DFT results

r2SCAN on r2SCAN+rVV10 geometries predicts that a C atom (in C4H12HfN2; bonded to 3 H and N; one of 4 alike) of the adsorbed product of the step O-H* + O-Hf(NMe2)3* → (O)2Hf(NMe2)2* + HNMe2 (earlier: Hf(NMe2)4 binds at O-H and loses NMe2 as HNMe2) on amorphous HfO$_{2}$ with 6.7 OH groups/nm² (adsorption density 0.84 nm⁻²) (remark: one small patch, and a learned potential made the glass; the product may have lower forms) has a ground-state QTAIM charge of C of 0.36 e, a Bader charge of C with the core hole (hole charge included) of -0.78 e, a Bader electrons gained by the adsorbate upon core-hole creation (overestimates the charge transfer) of 0.16 and a range of initial-state C 1s core-level shifts among like atoms (max − min) of 0.12 eV.
r2SCAN on r2SCAN+rVV10 geometries predicts that a C atom (in a molecule with no bond to the surface; bonded to 2 H, C and As; one of 3 alike) of intact adsorbed AsEt3 on α-cristobalite SiO$_{2}$(101) with 4.9 Q³ silanols/nm² (adsorption density 0.61 nm⁻²) has a ground-state QTAIM charge of C of -0.25 e, a Bader charge of C with the core hole (hole charge included) of -1.14 e, a Bader electrons gained by the adsorbate upon core-hole creation (overestimates the charge transfer) of 0.07 and a range of initial-state C 1s core-level shifts among like atoms (max − min) of 0.18 eV.
r2SCAN on r2SCAN+rVV10 geometries gives a C atom (in C6H16HfN2; bonded to 3 H and C; one of 2 alike) of the adsorbed product of the step O-H* + O-Hf(NEtMe)3* → (O)2Hf(NEtMe)2* + HNEtMe (earlier: Hf(NEtMe)4 binds at O-H and loses NEtMe as HNEtMe) on amorphous Ta$_{2}$O$_{5}$ with 4.7 OH groups/nm² (adsorption density 0.79 nm⁻²) (remark: one small patch, and a learned potential made the glass; the surface is metastable, as it has a lower form; the product may have lower forms) a ground-state QTAIM charge of C of -0.01 e, a Bader charge of C with the core hole (hole charge included) of -1.13 e, a Bader electrons gained by the adsorbate upon core-hole creation (overestimates the charge transfer) of 0.07 and a range of initial-state C 1s core-level shifts among like atoms (max − min) of 0.23 eV.
r2SCAN on r2SCAN+rVV10 geometries predicts that a C atom (bonded to 3 H and Ga; one of 3 alike) of intact adsorbed GaMe3 on amorphous Si$_{3}$N$_{4}$ surface with F and NH densities of 4.3 and 4.3 nm⁻², respectively (adsorption density 0.86 nm⁻²) (remark: one small patch, and a learned potential made the glass; the surface is metastable, as it has a lower form) has a ground-state QTAIM charge of C of -0.38 e, a Bader charge of C with the core hole (hole charge included) of -1.20 e, a Bader electrons gained by the adsorbate upon core-hole creation (overestimates the charge transfer) of 0.08 and a range of initial-state C 1s core-level shifts among like atoms (max − min) of 0.29 eV.
DFT-r2SCAN gives a Sc atom occupying a Si lattice site adjacent to antisite C on the Si sublattice (ScSi–CSi) in 4H-silicon carbide (4H polytype, charge -1, on the Si site with 4 C at 1.88 to 1.89 Å, atom: C with 3 Si at 1.82 to 1.83 Å and 1 Sc at 2.12 Å, 2.1 Å from the defect) a C Bader charge q (ground state) of -2.65 e and a Bader charge difference Δq of C (defective minus pristine crystal) of 0.08 e.